Q: What does HSE06 hybrid DFT give for the (100) facet of Pb₄ZrTi₃O₁₂ (PZT 25/75) in #107 (terminated by Pb₄O₄ over ZrTi₃O₈, from the bulk band edges)?
A: The electron affinity is 1.88 eV.